Computed values

With DFT-LDA, we obtain for CrTiCN (Cm) (+1.2% biaxial strain in the (001) plane) a density of electronic states g(E) within roughly 0.4 eV on either side of the Fermi level of 0.447 states/eV per atom and a maximum site-projected spin moment of 1.659 μ_B.
Calculations on VMnNP (Cc) (-0.8% isotropic strain within the (001) plane) with DFT (r2SCAN) (remark: doubtful: the average over energy may be far from the value at the Fermi level itself, and can even change the other way) yield a density of electronic states g(E) within roughly 0.4 eV on either side of the Fermi level of 0.708 states/eV per atom.
Calculations on L10 MnPd (P4/mmm) (+4.5% shear strain between [100] and [001]) with SCAN yield a density of electronic states g(E) within roughly 0.4 eV on either side of the Fermi level of 0.336 states/eV per atom and a maximum site-projected spin moment of 4.121 μ_B. Experimentally, unstrained MnPd (CuAuI type, P4/mmm) has an ordered moment of 4.4 μB (for Mn, 298 K, neutron diffraction).
Calculations on AlWZrC (P-3m1) (ordered, space group P3m1, 0% unlike pairs) with rSCAN yield a density of electronic states g(E) within roughly 0.4 eV on either side of the Fermi level of 0.351 states/eV per atom.
With DFT (PBEsol), we obtain for VTiNb2O8 (Cm) (-0.75% [010] uniaxial strain) (remark: doubtful: the average over energy may be far from the value at the Fermi level itself, and can even change the other way) a density of electronic states g(E) within roughly 0.4 eV on either side of the Fermi level of 0.401 states/eV per atom and an electron spin polarization in an energy window around EF of 59.21 %.
Calculations on ordered Cd1.5Mg0.5GeO3 (P4mm) with rVV10 (remark: doubtful) yield a density of electronic states g(E) within roughly 0.4 eV on either side of the Fermi level of 0.098 states/eV per atom.
With DFT (PBE), we obtain for ordered Bi2Se0.75S0.25 (P3m1) a density of electronic states g(E) within roughly 0.4 eV on either side of the Fermi level of 0.443 states/eV per atom.
With DFT-LDA, we obtain for SbBN2 (Cmm2) a density of electronic states g(E) within roughly 0.4 eV on either side of the Fermi level of 0.355 states/eV per atom.
Calculations on ordered Cd0.5Mg0.5Te (Pmmm) (at the lattice parameters of CdMnTe2) with TPSS (remark: doubtful) yield a density of electronic states g(E) within roughly 0.4 eV on either side of the Fermi level of 0.180 states/eV per atom.
With DFT-LDA, we obtain for ReMo3S5Se3 (P3m1) a density of electronic states g(E) within roughly 0.4 eV on either side of the Fermi level of 0.280 states/eV per atom.
With DFT (PBEsol), we obtain for Fe (elemental iron) (I4/mmm) (+2.4% [001] uniaxial strain) a density of electronic states g(E) within roughly 0.4 eV on either side of the Fermi level of 1.224 states/eV per atom, a maximum zone-centre vibrational frequency of the computational cell of 277.8 cm^-1, a maximum site-projected spin moment of 1.516 μ_B, a total energy per atom referenced to zero strain of 2.320 meV/atom and a uniaxial tensile stress (negative in compression) of 5.114 GPa. In experiments on unstrained Fe (γ (fcc)), the ordered moment is 0.7 μB (for Fe, precipitates in fcc copper, 1.5-4.6 K, neutron diffraction).
With DFT (r2SCAN), we obtain for Cu2MnZr (P4mm) a density of electronic states g(E) within roughly 0.4 eV on either side of the Fermi level of 0.710 states/eV per atom, an electron spin polarization in an energy window around EF of -15.79 % and a maximum site-projected spin moment of 3.892 μ_B.
Calculations on GaB5N4As2 (P3m1) with rev-vdW-DF2 (remark: doubtful) yield a density of electronic states g(E) within roughly 0.4 eV on either side of the Fermi level of 0.106 states/eV per atom.
Calculations on HfSi2Ge3 (Cm) with DFT (PBEsol) yield a density of electronic states g(E) within roughly 0.4 eV on either side of the Fermi level of 0.314 states/eV per atom.
With GFN1-xTB (tight binding), we obtain for Ge2Si4C (Cm) (-2% biaxial strain in the (010) plane) a density of electronic states g(E) within roughly 0.4 eV on either side of the Fermi level of 0.101 states/eV per atom.
Calculations on Sc2Ge3Te6 (R3m) (+2% biaxial strain in the (0001) plane) with rVV10 yield a density of electronic states g(E) within roughly 0.4 eV on either side of the Fermi level of 0.277 states/eV per atom.